Calculated properties

According to r2SCAN meta-GGA, a (010) film of Pd5Ag (about 12 Å thick, with Au for the outermost Pd) has a density of states within about 0.2 eV of the Fermi level of 0.950 states/eV per atom. At the r²SCAN+SOC level, Ga incorporated on the Zn sublattice (site 2 of 4) in CdHg$_{3}$Zn$_{4}$S$_{8}$ (P3m1) (substitution level 1/12) (remark: doubtful: it includes the strain energy of another functional's geometry) shows a substitution energy of 1.4 eV.